Simulation summary

1. BaCuS2 (No. 129): anisotropic Eliashberg theory in PBEsol superconducting temperature by anisotropic Eliashberg theory 0.1 K
2. ScMg3 (No. 225): anisotropic Eliashberg theory in PBEsol superconducting temperature by anisotropic Eliashberg theory 0.0 K
3. SrZn2Al2 (I4/mmm): anisotropic Eliashberg theory in PBEsol superconducting temperature by anisotropic Eliashberg theory 0.0 K
4. RhHg2 (No. 225): anisotropic Eliashberg theory in PBEsol superconducting temperature by anisotropic Eliashberg theory 0.0 K